Calculated properties

| formula | functional | unrelaxed interfacial cleavage energy [J/m^2] | interlayer distance [Å] | WF of the contact [eV] | vacuum level change (sheet-covered minus bare surface) [eV] |
|---|---|---|---|---|---|
| monolayer Bi2Se3 on Ir(111) | r2SCAN+rVV10 | 1.18 | 2.36 | 5.63 | -0.767 |